First-principles data

formula; system; theory; remark; isotropic component of the ⁶⁹Ga hyperfine coupling tensor [MHz]; ⁶⁹Ga principal hyperfine coupling (smallest in magnitude) [MHz]; principal ⁶⁹Ga hyperfine coupling constant of intermediate magnitude [MHz]; ⁶⁹Ga hyperfine coupling A_zz (largest-magnitude principal value) [MHz]
a-GaZnO (Ga:Zn = 2:1); "Ga atom (neighbours O at 1.88, 1.91, 1.96, 2.01 and 2.04 Å; nearest metal Ga at 2.86 Å; 4.31 Å from the defect) at an O vacancy (charge +1; the missing O was bonded to 2 Ga and 1 Zn; nearest metals Ga at 1.8 Å, Zn at 1.9 Å, Ga at 2.2 Å, Ga at 2.7 Å and Zn at 3.3 Å)"; LAK on r2SCAN geometries; "not checked against measurements; a learned potential made the glass; the isotropic part lacks core polarization; this form is never the stable one in HSE06"; 89.0; 85.0; 86.0; 96.0
amorphous mixed oxide of indium, gallium and zinc in the atomic proportions 1:3:6; "Ga atom (neighbours O at 1.83, 1.86 and 1.92 Å; H at 1.59 Å; nearest metal Zn at 3.02 Å; 1.59 Å from the defect) at an O vacancy holding one H (charge 0; as H on metal; the missing O was bonded to 2 Ga and 2 Zn; nearest metals Ga at 1.8 Å, Ga at 2.1 Å, Zn at 2.5 Å, Zn at 2.9 Å and Zn at 2.9 Å)"; LAK on r2SCAN geometries; "not checked against measurements; a learned potential made the glass; the isotropic part lacks core polarization; this form is never the stable one in HSE06"; 209; 200; 200; 229
a-InGaO (In:Ga = 1:5); "Ga atom (neighbours O at 1.90, 1.90, 1.91, 1.99 and 2.09 Å; nearest metal Ga at 2.92 Å; 4.23 Å from the defect) at an O vacancy holding one H (charge 0; as H on metal; the missing O was bonded to 4 Ga; nearest metals Ga at 1.9 Å, Ga at 2.1 Å, Ga at 2.5 Å, Ga at 2.5 Å and Ga at 2.6 Å)"; HSE06 on r2SCAN geometries; "not checked against measurements; a learned potential made the glass; it may ionize in a larger cell; this method's Ga and In couplings were 30 to 70% too small in two measured radicals; the isotropic part lacks core polarization; this form is never the stable one in HSE06"; 187; 183; 183; 196
amorphous Ga-Zn oxide (Ga:Zn = 1:1); "Ga atom (neighbours O at 1.84, 1.85 and 1.89 Å; nearest metal Zn at 2.94 Å; 1.62 Å from the defect) with the most spin in its sphere at an O vacancy with one H 3.2 Å away (charge 0; as H on metal; the missing O was bonded to 2 Ga and 1 Zn; the metals nearest to the vacant site are Ga at 1.6 Å, Zn at 1.7 Å, Zn at 2.6 Å, Ga at 3.1 Å and Ga at 3.2 Å)"; LAK on r2SCAN geometries; "not checked against measurements; a learned potential made the glass; the isotropic part lacks core polarization; this form is never the stable one in HSE06"; 2011; 1931; 1932; 2169
low-density non-crystalline InGaZnO4 (mass density 4.75 g/cm³); "Ga atom (neighbours O at 1.81, 1.86, 1.87 and 1.88 Å; nearest metal Zn at 3.00 Å; 4.55 Å from the defect) at an O vacancy (charge +1; the missing O was bonded to 2 In and 1 Zn; nearest metals In at 2.1 Å, Zn at 2.4 Å, Zn at 2.8 Å, Zn at 3.7 Å and Ga at 4.0 Å)"; LAK on r2SCAN geometries; "not checked against measurements; a learned potential made the glass; the isotropic part lacks core polarization; this form is never the stable one in HSE06"; 78.2; 73.4; 73.7; 87.6